Computed values

formula	method	remark	result
amorphous tin silicon indium zinc oxide (Si/(Sn+Si+In+Zn) = 0.3, In/(Sn+Si+In+Zn) = 0.21, Zn/(Sn+Si+In+Zn) = 0.18)	r2SCAN	a learned potential made the glass	ε(0) 11.2
amorphous Ti-doped HfO2 (14 cation % Ti)	r2SCAN	a learned potential made the glass	ε(0) 21.9
amorphous Al50Si50 oxynitride with 30% N	r²SCAN+rVV10	a learned potential made the glass	mass density 2.893 g/cm³; tensile modulus 143 GPa; average cation coordination number 4.18; bond length (mean) 1.755 Å; per-atom formation energy -2.44 eV atom⁻¹
amorphous In81Si19 oxide	r2SCAN	a learned potential made the glass	ε(0) 14.1
amorphous In81Ga19 oxide	r²SCAN+rVV10	a learned potential made the glass	mass density 6.665 g/cm³; tensile modulus 109 GPa; average cation coordination number 5.47; bond length (mean) 2.121 Å; per-atom formation energy -1.83 eV atom⁻¹
a-Sb-S-Se (37 at.% S and 23 at.% Se, balance Sb)	r²SCAN with HSE06's shift	a learned potential made the glass; this method failed a lab check: Tauc gap, between like materials	calculated Tauc band gap 1.64 eV
amorphous Sn35Zn27Al25Ga13 oxide	r²SCAN with HSE06's shift	a learned potential made the glass	n at 633 nm 1.947
amorphous niobium tungsten lanthanum silicon oxide (W/(Nb+W+La+Si) = 0.36, La/(Nb+W+La+Si) = 0.2, Si/(Nb+W+La+Si) = 0.07)	r²SCAN+rVV10	a learned potential made the glass	average cation coordination number 5.63; bond length (mean) 2.057 Å; per-atom formation energy -2.77 eV atom⁻¹
a-Sb-Te-Ge-Se (26 at.% Te, 21 at.% Ge and 8 at.% Se, balance Sb)	r²SCAN with HSE06's shift	a learned potential made the glass	n at 1550 nm 5.399
amorphous lanthanum niobium oxide (Nb/(La+Nb) = 0.49)	r²SCAN+rVV10	a learned potential made the glass	mass density 5.559 g/cm³; tensile modulus 75.4 GPa; average cation coordination number 6.59; bond length (mean) 2.279 Å; per-atom formation energy -3.37 eV atom⁻¹
amorphous Al36Ge30Zr19La15 oxide	r2SCAN	a learned potential made the glass	ε(0) 13.8
amorphous zirconium lanthanum scandium oxide (La/(Zr+La+Sc) = 0.18, Sc/(Zr+La+Sc) = 0.1)	r2SCAN	a learned potential made the glass	ε(0) 24.0
a-Te-Se-Ge-As (29 at.% Se, 25 at.% Ge and 11 at.% As, balance Te)	r²SCAN with HSE06's shift	a learned potential made the glass	n at 1550 nm 3.495
amorphous zirconium bismuth tellurium oxide (Bi/(Zr+Bi+Te) = 0.34, Te/(Zr+Bi+Te) = 0.26)	r²SCAN with HSE06's shift	a learned potential made the glass	calculated Tauc band gap 3.75 eV; n at 633 nm 2.189
amorphous Hf54Ta30Nb16 oxide	r²SCAN+rVV10	a learned potential made the glass	mass density 8.225 g/cm³; tensile modulus 123 GPa; average cation coordination number 6.28; bond length (mean) 2.058 Å; per-atom formation energy -3.35 eV atom⁻¹
amorphous Si73Al22Mg5 oxide	r²SCAN with HSE06's shift	a learned potential made the glass	calculated Tauc band gap 6.89 eV; n at 633 nm 1.502
amorphous Si90B10 oxynitride with 5% N	r2SCAN	a learned potential made the glass	ε(0) 4.01
amorphous Si11Ge6Sb6Te77	r²SCAN with HSE06's shift	a learned potential made the glass	n at 1550 nm 4.287
amorphous Al87Ti13 oxide	r²SCAN+rVV10	a learned potential made the glass	mass density 3.262 g/cm³; tensile modulus 156 GPa; average cation coordination number 4.70; bond length (mean) 1.829 Å; per-atom formation energy -3.23 eV atom⁻¹
amorphous Si54Ca46 oxide	r2SCAN	a learned potential made the glass	ε(0) 8.04
amorphous zirconium hafnium barium oxide (Hf/(Zr+Hf+Ba) = 0.34, Ba/(Zr+Hf+Ba) = 0.07)	r2SCAN	a learned potential made the glass	ε(0) 20.9
amorphous Ta60Hf22Sr18 oxide	r2SCAN	a learned potential made the glass	ε(0) 17.0
amorphous Al59Ta32La9 oxide	r²SCAN+rVV10	a learned potential made the glass	mass density 5.554 g/cm³; tensile modulus 127 GPa; average cation coordination number 5.22; bond length (mean) 1.966 Å; per-atom formation energy -3.21 eV atom⁻¹
a-Se-Sb-Ge-Te (20 at.% Sb, 17 at.% Ge and 6 at.% Te, balance Se)	r²SCAN with HSE06's shift	a learned potential made the glass	n at 1550 nm 2.901